DFT results

tetragonal AgInS2(103) deposited on tetragonal AgGaSe2(103), lattice match 4 by r²SCAN+rVV10 with HSE06 band edges (remark: not checked against measurements) => ΔEv (AgInS2 relative to AgGaSe2) -0.34 eV, ΔEc (AgInS2 relative to AgGaSe2) -0.27 eV